DFT results

am-Al2O3 with 7.2 F per nm² of surface, reaction Al* + F* + CH4(g) → Al(CH3)* + HF(g) at a top Al atom (originally bonded to 2 O and 2 F), 1.11 nm² cell by rev-vdW-DF2//r2SCAN+rVV10 (remark: not checked against measurements; one patch of a glass that a learned potential made; the surface is metastable, as it has a lower form) -> reaction energy for uptake of the ligand 1.79 eV
chlorinated monoclinic HfO2(-111), with 9.2 Cl per nm², reaction Hf* + NMe3(g) → Hf(NMe3)* at a top Hf atom (originally bonded to 4 O and 3 Cl), 1.31 nm² cell by rev-vdW-DF2//r2SCAN+rVV10 (remark: not checked against measurements; includes the strain of a crowded layer; may include a rearrangement of the surface) -> reaction energy for uptake of the ligand -1.64 eV